Computed values

wurtzite GaN with In on 16.7% of the cation sites ((0001) film at -3% biaxial strain, one quasi-random Ga40In8N48 cell, single domain) was studied in r²SCAN (remark: the same calculation in r2SCAN+rVV10 missed its lab check), where its piezoelectric constant d33,f of a clamped film (along its normal) equals 1.17 pm/V.
the gas-phase ion-pair formation e⁻ + Zr(MeCp)2 → Zr(MeCp)⁺ + MeCp⁻ + e⁻ was studied in r2SCAN-D4//ωB97X-D3(BJ) (remark: not checked against measurements), where its thermochemical threshold energy at 0 K equals 8.37 eV.
SiMe3F adsorbed on β-Si3N4(0001) with 6.0 NH2 and 6.0 NH per nm² (molecularly adsorbed at 0.67 per nm²) was studied in ωB97M-V//r2SCAN+rVV10 (remark: not checked against measurements), where its adsorption energy (negative if bound) equals -0.46 eV.
Within ωB97X-D3(BJ), gaseous IrCl2Br2⁺ (singlet, cation of: dibromodichloroiridium) is found to have a Hirshfeld charge on the Ir atom of 0.44 e, a Hirshfeld charge on each Cl atom of 0.10 e and a Hirshfeld charge on each Br atom of 0.18 e.